Computed values

| compound | space group | system | method | remark | result | observed |
|---|---|---|---|---|---|---|
| ZnGaInO4 | #10 | O vacancy defect paired with N at the O position, ordered-cation model, O site with local environment Ga×2, Zn×2, mean 1.99 Å, and O site with local environment Ga×2, Zn×2, mean 2.03 Å, N↑ − N↓ equivalent to 1 μB at q = 0 and 0 μB at q = -1 | r2SCAN meta-GGA | one charge is never the lowest (negative U); one charge would lose its carrier to a band; this method missed its lab check | transition level above valence band (0/-1) 1.84 eV; transition level below conduction band (0/-1) -0.05 eV | - |
| an extra Al atom in amorphous MgSiO3 | - | mean over cells' lowest sites | PBEsol on r²SCAN geometries | not checked against measurements; a learned potential made the glass; a charge between them is left out, as it didn't stay on the guest | transition level above valence band (+3/+1) 2.67 eV | - |
| free-standing 2H-MoSe2 monolayer with C at the Se site | - | - | r²SCAN+rVV10 | such values missed their lab check | transition level above valence band (0/-1) 1.18 eV; transition level below conduction band (0/-1) 0.39 eV; transition level relative to the vacuum level (0/-1) -4.40 eV; transition level above valence band (-1/-2) 2.15 eV; transition level below conduction band (-1/-2) -0.58 eV; transition level relative to the vacuum level (-1/-2) -3.43 eV | - |
| N on Sb's site in free-standing monolayer antimonene (buckled honeycomb) | - | - | dielectric-dependent range-separated hybrid r²SCAN | depends on the cell's size; such values missed their lab check | transition level above valence band (0/-1) 2.19 eV; transition level below conduction band (0/-1) 0.34 eV; transition level relative to the vacuum level (0/-1) -3.44 eV | - |
| w-AlN | - | Al vacancy defect paired with Mg at the Al position, lowest formation energy configuration for each q | HSE06 hybrid DFT | the spin is unsure; its two charges lie on unlike sites or axes; not checked against measurements | transition level above valence band (0/-1) 1.49 eV; pressure coefficient of the transition level's height above the valence band (0/-1) -11 meV/GPa; pressure coefficient of the transition level's depth below the conduction band (0/-1) 55 meV/GPa | - |
| zinc-blende GaP | F-43m | vacancy of Ga, in its lowest form at each charge | HSE06 hybrid DFT | not checked against measurements | transition level above valence band (-1/-2) 0.84 eV; pressure coefficient of the transition level's height above the valence band (-1/-2) -14 meV/GPa; pressure coefficient of the transition level's depth below the conduction band (-1/-2) -6 meV/GPa | - |
| diamond cubic Si | - | substitutional Ag impurity, spin-polarized, total moment 1 μB at charge state 0 and 2 μB at charge state -1 | r2SCAN meta-GGA | the spin is unsure; this method missed its lab check | transition level above valence band (0/-1) 0.48 eV; transition level below conduction band (0/-1) 0.30 eV | Si (Fd-3m): defect level above the valence band 0.34 eV (for Ag, 300 K, acceptor), defect level below the conduction band 0.54 eV (single crystal, for Ag, acceptor) |
| molybdenite (MoS2) | #194 | Rh at the Mo position | DD-RSH-CAM | less sure for a partly filled d or f shell; a charge may not be stable; a lower state may be missing | transition level above valence band (-1/-2) 1.39 eV; transition level below conduction band (-1/-2) 0.08 eV | - |
| zinc-blende GeSi | F-43m | Pd on Ge's site | r²SCAN with HSE06 band edges | less sure for a partly filled d or f shell; a charge may not be stable | transition level above valence band (-1/-2) 1.07 eV; transition level below conduction band (-1/-2) 0.02 eV | - |
| free-standing 2H-WSe2 monolayer with Au at the W site | - | - | rev-vdW-DF2 | such values missed their lab check | transition level above valence band (-1/-2) 1.95 eV; transition level below conduction band (-1/-2) -0.35 eV; transition level relative to the vacuum level (-1/-2) -3.36 eV | - |
| substitutional Te on the Ga site in freestanding GaTe monolayer | - | - | r²SCAN+rVV10+SOC | such values missed their lab check | transition level above valence band (-1/-2) 2.18 eV; transition level below conduction band (-1/-2) -0.46 eV; transition level relative to the vacuum level (-1/-2) -3.23 eV | - |
| 4H-SiC | P63mc | Ir on Si's site, on the hexagonal site of Si, net spin 0 μB at charge +1 and 1 μB at charge 0 | DD-r²SCAN | - | transition level above valence band (+1/0) 1.90 eV; transition level below conduction band (+1/0) 1.60 eV | - |
| GeAsSe | #52 | I at the Se position | HSE06 hybrid DFT | this method missed its lab check | transition level above valence band (+1/-1) 1.65 eV; transition level below conduction band (+1/-1) 0.66 eV | - |
| single interstitial Ca atom in a-SiBCN:H with 8% H | - | cell average, taking the minimum-energy configuration from each cell | r2SCAN meta-GGA | not checked against measurements; the glass is a bond-switching model; the guest binds to a flaw of the glass in some cells; a charge between them is left out, as it didn't stay on the guest | transition level above valence band (+2/0) 0.35 eV | - |
| monoclinic ZrO2 | #14 | O vacancy defect, at the O site with 3 Zr neighbors (average distance 2.09 Å), spin moment 0 μB in the +2 charge state and 1 μB in the +1 charge state | HSE06 hybrid DFT | - | transition level above valence band (+2/+1) 3.70 eV; transition level below conduction band (+2/+1) 1.59 eV | - |
| cubic GaAs | - | vanadium at the Ga position, spin-polarized, total moment 2 μB at charge state 0 and 3 μB at charge state -1 | HISS | this method missed its lab check | transition level above valence band (0/-1) 1.14 eV; transition level below conduction band (0/-1) 0.58 eV | - |